When a neutral S atom interacting with a neutral Ar atom in vacuum (Φ = V/VC, with VC the bare-nucleus Coulomb repulsion, lowest electronic state found) is calculated with scalar-relativistic r2SCAN (remark: not checked against measurements), the screening function (1.6 Å apart) is 0.00215, the screening function (1.8 Å apart) is 0.00115, the screening function (2 Å apart) is 0.000791, the screening function (2.2 Å apart) is 0.000737, the screening function (2.4 Å apart) is 0.000414 and the screening function (2.6 Å apart) is 0.000211. When Ni substituting for Al at the Σ5 (210)[001] symmetric tilt grain boundary in CsCl-type NiAl (substituting for Al 2.1 Å from the boundary plane, one antisite atom per 0.73 nm²) is calculated with r2SCAN meta-GGA (remark: not checked against measurements), the segregation energy from a substitutional site in bulk NiAl (negative if bound) is 0.08 eV. When N on Ga's site in wurtzite GaN in P63mc (charge +2, Cs symmetry, local vibrational mode: the 3rd highest of 7) is calculated with PBEsol at r2SCAN's lattice, the harmonic wavenumber is 861 cm-1. We ran r2SCAN+rVV10//rev-vdW-DF2 on the reaction Rh(acac)3* → Rh(acac)2* + acac* on Rh(111) (acac: acetylacetonate) (remark: this method puts whole depositions too far uphill; the slab's lower magnetic state isn't used) and found that its reaction energy (each species adsorbed separately) is -1.54 eV. When the reaction Ir(EtCp)(cod)(g) + 9/4 CH3OH(g) → Ir(s) + 15/2 C2H4(g) + 9/4 CO(g) (cod: 1,5-cyclooctadiene) is calculated with optB88-vdW//rev-vdW-DF2 (remark: this method missed its lab check, putting depositions too far uphill), the electronic reaction energy is 5.33 eV, the reaction free energy with each gas at 1 bar (200 °C) is -0.68 eV, the reaction free energy with each gas at 1 bar (300 °C) is -1.79 eV and the reaction free energy with each gas at 1 bar (400 °C) is -2.89 eV. We ran r2SCAN+rVV10 on a 2-atom copper cluster supported on monolayer SnS2 in the 1T phase (energetically preferred 3D or upright adsorption geometry) and found that its shortest Cu-Cu distance within the cluster is 2.27 Å, its shortest distance to a surface S atom is 2.35 Å, its net Bader charge on the cluster is 0.39 e, its net Hirshfeld spin moment on the cluster is 0.5 μB and its adhesion energy against the free cluster frozen in this shape (positive if bound) is 1.71 eV. When (dimethylamino)trimethylsilane adsorbed on Ru(0001) surface with a full monolayer of hydrogen adsorbed at fcc sites (in-plane cell area 1.01 nm², pressure of the gas 10 Pa) is calculated with transition-state theory on rev-vdW-DF2//r2SCAN+rVV10 (remark: not checked against measurements; another reaction may be faster), the log10 of the equilibrium fractional coverage by the intact molecule, ignoring reactions (250 °C) is -7.6. We ran rev-vdW-DF2 on an ordered monolayer of the thiol C10H5F17S (R-SH → RS* + ½ H2, R = 1H,1H,2H,2H-perfluorodecyl) on pristine Mo(110) (areal density 2.86 nm⁻², 1-molecule supercell) (remark: not checked against measurements) and found that its reaction energy per molecule (from the uncoated surface and the gas, negative if favourable) is -3.17 eV, its reaction energy per area (from the uncoated surface and the gas, negative if favourable) is -9.1 eV/nm² and its work function of the uncoated surface is 4.85 eV. When single Mo atom on free-standing graphene with a six-atom vacancy (one ring removed) whose 6 edge atoms are substituted by O (at the saddle point for penetration through the sheet) is calculated with r2SCAN+rVV10, the distance from the sheet's mid-plane is 0.74 Å, the Bader charge of Mo is 0.55 e, the shortest Mo-O distance is 2.91 Å and the deformation energy of the sheet is 0.03 eV. When Zn0.67Mg0.33O, layered hexagonal, buckling suppressed by constraint, Be dopant on 8.33% of cation sites (cell and ions relaxed to zero stress, single Zn28Mg16Be4O48 SQS cell) is calculated with r2SCAN meta-GGA (remark: not checked against measurements), the energy relative to the wurtzite phase is 82.2 meV per formula unit. We ran HISS on amorphous indium gallium zinc oxide (In:Ga:Zn = 3:1:2 in atomic ratio) with interstitial oxygen (at a site where it rests at charge 0 as a peroxide ion, with O bonded to Zn at 2.02 Å, and O bonded to Zn at 1.93 Å, Ga at 1.98 Å, In at 2.39 Å, Fermi level at the conduction band minimum, against ½O2) (remark: a learned potential made the glass; not checked against measurements, and a related check on crystals missed; a single hole may be bound too weakly; one site in one model) and found that its formation energy (charge -1) is 0.34 eV. We ran PBEsol ΔSCF on HSE06 geometries on an O atom (bonded to 2 Si at 1.61 to 1.62 Å with an angle of 136°; 5.2 Å into the amorphous SiO2 from the interface) in a stack of SiO2 on diamond(111) (remark: atoms' shifts narrowly missed their lab check; one small model of the interface) and found that its core-level O 1s binding-energy shift (relative to the mean line inside the amorphous SiO2) is -0.11 eV, its initial-state part of the O 1s shift (relative to the mean line inside the amorphous SiO2) is -0.11 eV and its final-state (screening) part of the O 1s shift (relative to the mean line inside the amorphous SiO2) is 0.00 eV.